Computed values

Crystal; Space group; Method; Result
Sr₃NiO₄; #71; r2SCAN+U; "crystal density 5.37 g/cc; formation energy with respect to competing phases 71 meV/atom"
Ti5VN8; F-43m; DFT (r2SCAN); "crystal density 4.48 g/cc; formation energy with respect to competing phases 151 meV/atom; cohesion energy 6.21 eV per atom; electronic density of states at the Fermi level N(EF) 0.40 per eV per atom"
Ca5Ni16H19; P4/mmm; DFT (r2SCAN); "crystal density 5.61 g/cc; formation energy with respect to competing phases 19 meV/atom; cohesion energy 3.55 eV per atom; electronic density of states at the Fermi level N(EF) 0.39 per eV per atom"
Cs₅Li₃Al₆TiF₃₀; #8; DFT (r2SCAN); "crystal density 3.37 g/cc; formation energy with respect to competing phases 64 meV/atom; cohesion energy 4.92 eV per atom"
MgB₆H₅; #74; DFT (r2SCAN); "crystal density 0.63 g/cc; formation energy with respect to competing phases 54 meV/atom; cohesion energy 4.42 eV per atom"
SrTaSO₇; #2; DFT (r2SCAN); "crystal density 4.73 g/cc; formation energy with respect to competing phases 65 meV/atom; cohesion energy 5.73 eV per atom"
Ir₂VO₇; #33; r2SCAN+rVV10; "crystal density 8.72 g/cc; formation energy with respect to competing phases 30 meV/atom; cohesion energy 5.45 eV per atom; electronic density of states at the Fermi level N(EF) 0.32 per eV per atom"
ScTiOsO6; P42nm; r2SCAN+U; "crystal density 6.29 g/cc; formation energy with respect to competing phases 8 meV/atom"
MgScN; P3m1; DFT (r2SCAN); "crystal density 2.74 g/cc; formation energy with respect to competing phases 331 meV/atom; cohesion energy 4.63 eV per atom; electronic density of states at the Fermi level N(EF) 0.20 per eV per atom"
ScHgAl; P63/mmc; DFT (r2SCAN); "crystal density 7.69 g/cc; cohesion energy 3.12 eV per atom; electronic density of states at the Fermi level N(EF) 0.48 per eV per atom"
Zn₅N₃; #12; DFT (r2SCAN); "crystal density 5.92 g/cc; formation energy with respect to competing phases 32 meV/atom; cohesion energy 2.71 eV per atom; electronic density of states at the Fermi level N(EF) 0.08 per eV per atom"
Bi₂WO₇; #8; r2SCAN+rVV10; "crystal density 8.61 g/cc; formation energy with respect to competing phases 52 meV/atom; cohesion energy 5.01 eV per atom"